Simulation summary

Within r2SCAN+rVV10 shifted to the HSE06 gap, CoK$_{6}$S$_{4}$ in P6$_{3}$mc, No. 186 is found to have a refractive index at 589 nm (across c) of 1.93 and a refractive index at 589 nm (along c) of 1.91.
Within r2SCAN+rVV10, C$_{11}$H$_{10}$N$_{2}$O$_{2}$ in Cc, No. 9 is found to have an energy of formation of -0.1 eV per atom.
C$_{12}$H$_{14}$O$_{3}$ in P$\bar{1}$, No. 2 was studied in DFT-HSE06, where its calculated least direct gap equals 5.30 eV and its calculated band gap with spin-orbit coupling equals 5.22 eV.
SbAsTeSe2 in R3m was studied in r2SCAN with spin–orbit coupling, where its valence spin splitting equals 53 meV, its valence spin splitting coefficient α equals 1.6 eV Å, its conduction spin splitting equals 8 meV and its conduction spin splitting coefficient α equals 0.67 eV Å.
Within r2SCAN+rVV10, CaI2·8H2O in P-1 is found to have a nearest neighbours (O–H) of 0.97 Å, a nearest neighbours (Ca–O) of 2.36 Å and a nearest neighbours (H–I) of 2.48 Å.
Within DFT-r2SCAN, Ba3PaF10 in Cmcm is found to have an energy of formation of -4.2 eV per atom.
Within DFT-HSE06, AgCa$_{2}$BaF$_{8}$ in P$\bar{1}$, No. 2 is found to have a calculated least direct gap of 3.18 eV.
Pt$_{3}$CoLa$_{2}$Si$_{4}$ in P$\bar{4}$m2, No. 115 was studied in DFT-r2SCAN, where its states at Fermi level with spin-orbit coupling equals 0.40 per eV per atom and its cohesive energy with spin-orbit coupling equals 5.71 eV/atom.